{"formula": "Dy₂O₃", "sg": "Ia3̄", "case": "(111) facet", "xc": "r2SCAN meta-GGA", "remark": "4f levels left out", "IP [eV]": 5.68}
{"formula": "Y₁₁Al₂₀RuO₄₈", "sg": "F222", "xc": "r2SCAN meta-GGA", "volumetric mass density [g/cm3]": 4.59, "energy above the convex hull of competing phases [meV per atom]": 28, "E_coh [eV atom⁻¹]": 6.70}
{"formula": "Sc₂Zr₃N₄", "sg": "C2/m", "case": "(101) facet", "xc": "r2SCAN meta-GGA", "work function φ [eV]": 2.87}
{"formula": "ordered Mg₀.₅Cd₀.₅GeP₂", "sg": "I4̄", "xc": "r2SCAN meta-GGA", "volumetric mass density [g/cm3]": 3.79, "energy above the convex hull of competing phases [meV per atom]": 0, "E_coh [eV atom⁻¹]": 3.30}
{"formula": "LaNiAs", "sg": "P63/mmc", "case": "(10-13) surface, no spin", "xc": "r2SCAN meta-GGA", "surface energy σ [J/m²]": 1.16}
{"formula": "Lu₂PdO₄", "sg": "Cmce", "xc": "G0W0 with spin-orbit coupling", "theoretical energy band gap [eV]": 1.95}
{"formula": "Ca₂Bi₂Se₅", "sg": "P3̄m1", "xc": "r2SCAN+rVV10", "theoretical energy band gap [eV]": 1.20}
{"formula": "Hf₆Ni₈Be₁₅", "sg": "Fm3̄m", "xc": "r2SCAN meta-GGA", "incompressibility [GPa]": 156}